We ran rMGGAC on Pb6S2SeTe3 (C2/m) and found that its median photon energy hν for optical transitions is 3.014 eV. We ran PBEsol on Y2ScInO6 (R-3) and found that its median photon energy hν for optical transitions is 8.105 eV. We ran HSE06 on Na5InF8 (I-4) (remark: doubtful: differences from other cells or methods may come from unequal k-meshes, smearings or other settings) and found that its median photon energy hν for optical transitions is 16.71 eV. When MgC2 (magnesium dicarbide) (P4_2/mnm) (+1.6% biaxial strain in the (001) plane) is calculated with r²SCAN, the median photon energy hν for optical transitions is 7.136 eV, the strain energy is 4.288 meV atom⁻¹ and the avg. in-plane stress (+ = tension) is 3.316 GPa. When ZnGeP2 (Fdd2) is calculated with HSE06, the median photon energy hν for optical transitions is 5.237 eV. When CaTi2O5 (P-1) (on the lattice of CaGe2O5) is calculated with r²SCAN, the median photon energy hν for optical transitions is 7.306 eV. When Mg3HgSe2Te2 (Amm2) is calculated with HSE06+BSE, the median photon energy hν for optical transitions is 4.595 eV. We ran rev-vdW-DF2 on MgSnSSe (P6_3mc) and found that its median photon energy hν for optical transitions is 4.093 eV. When MgGa2Te4 (C2) is calculated with HSE12, the median photon energy hν for optical transitions is 5.274 eV. We ran mBJ on In2TaNbO8 (P2) and found that its median photon energy hν for optical transitions is 8.864 eV. We ran PBEsol on Cs2KRhCl6 (Fm-3m) (on the lattice of Cs2AgRhCl6) and found that its median photon energy hν for optical transitions is 8.589 eV. We ran TASK on AgAlGeS4 (I-4) (-2% uniaxial strain along [001]) and found that its median photon energy hν for optical transitions is 7.473 eV. We ran AM05 on Ge2TeS3 (C2) and found that its median photon energy hν for optical transitions is 4.583 eV. We ran MS-B86bl on Ba3ZnSe4 (R-3c) and found that its median photon energy hν for optical transitions is 5.811 eV. When Cu2B2S3Se (Pc) (+3% uniaxial strain along [100]) is calculated with AM05+U, the median photon energy hν for optical transitions is 5.458 eV, the strain energy is 6.293 meV atom⁻¹ and the stress along the uniaxial loading direction (positive for tension) is 4.751 GPa. We ran AM05 on hexagonal diamond elemental silicon and found that its median photon energy hν for optical transitions is 3.748 eV and its relative energy vs. the P43212 polymorph is -114.5 meV atom⁻¹. When CuAlSe2 (copper aluminum selenide) (P6_3/mmc) is calculated with r²SCAN, the median photon energy hν for optical transitions is 5.557 eV. When high-pressure clinoenstatite (MgSiO3) (C2/c) (+2% biaxial strain in the (100) plane, other dimensions held) is calculated with r²SCAN, the median photon energy hν for optical transitions is 13.38 eV, the strain energy is 6.868 meV atom⁻¹ and the avg. in-plane stress (+ = tension) is 5.634 GPa. When La3O4At (P4/mmm) is calculated with r2SCAN+rVV10, the median photon energy hν for optical transitions is 7.508 eV. When TlAlPo2 (I4/mcm) (+4.5% biaxial strain in the (001) plane, other dimensions held) is calculated with PBEsol, the median photon energy hν for optical transitions is 2.686 eV, the strain energy is 19.44 meV atom⁻¹ and the avg. in-plane stress (+ = tension) is 1.982 GPa. We ran r²SCAN on LaCu2BiO2S2 (Cmm2) and found that its median photon energy hν for optical transitions is 5.492 eV. We ran r²SCAN on HgSb2SeSCl2 (Cm) and found that its median photon energy hν for optical transitions is 4.245 eV. When AlBiSe (Pnma) is calculated with PBEsol+D3, the median photon energy hν for optical transitions is 3.350 eV. We ran r²SCAN on CuPt-type InGaAs2 and found that its median photon energy hν for optical transitions is 3.612 eV and its relative energy vs. the Cmmm polymorph is -626.0 meV atom⁻¹.